Calculated properties

formula & symmetry & system & theory & result \\
\hline
(010)-oriented AgCuAl surface & P2$_1$/m, monoclinic & film thickness 8.8 Å & EAM (force field) & surface energy per unit area 1.13 J m-2 \\
(110)-oriented ZrTaIr$_2$ surface & P4/mmm, tetragonal & film thickness 4.2 Å & HLE17 & electron work function 4.42 eV \\
Ba$_4$GeTeI$_2$ & P2/m, monoclinic & - & r2SCAN & mean interatomic distance between iodine and its 6 nearest neighbouring atoms 3.749 angstrom \\
SrIr2P2 & P32 & Fe substituting for Ir (site 1 of 2), 1 in 18 & LDA & net μ$_{spin}$ per cell 0.976 Bohr magnetons; max. atomic spin moment m$_s$ 0.804 Bohr magnetons \\